Computed values

compound & symmetry & system & theory & result \\
\hline
V4SnC2Se & P-6m2 & (11-20) surface, 6.2 Å film & r²SCAN & computed E$_{g}$ 0.00 eV \\
ordered ScSe$_{0.75}$S$_{0.25}$ & No. 65 & $\mathrm{V_{Se}}^{0}$ (site 1 of 2), vs. pure elements, 32 atoms/cell & PET-OMat-S (machine-learned potential) & E$_{f}$ 3.66 eV \\
Ca-Mg-In compound Ca$_{3}$Mg$_{3}$In$_{2}$ & No. 189 & - & PBEsol & formation enthalpy -0.23 eV atom⁻¹ \\
Co4Pt5Zn & P4/mmm & (110) surface, 5.7 Å film & WC & work function φ 5.03 eV \\